crystal	symmetry	functional	result
BiInSr$_{2}$N	P4/mmm, No. 123	r2SCAN+rVV10	quadrupole coupling size (In) 346 MHz; highest NQR line (In) 57.7 MHz; field gradient Vzz (Bi) -49.9 ×10²¹ V/m²; field gradient's asymmetry (Bi) 0.00; quadrupole coupling size (Bi) 510 MHz; highest NQR line (Bi) 84.9 MHz
N$_{2}$S$_{3}$O$_{5}$	P2$_{1}$/c, No. 14	r2SCAN+rVV10	volume 14 Å³/atom
Ga$_{2}$NbTi$_{3}$C$_{2}$	P3m1, No. 156	r2SCAN meta-GGA	permittivity at 633 nm (ε1) 6.4; permittivity at 633 nm (ε2) 20
Pt$_{2}$Pd$_{8}$Te	C2/m, No. 12	r2SCAN meta-GGA	electrons per atom (filled shells, Te 5p) 3.7; band centre from the Fermi level (filled shells, Te 5p) -5.56 eV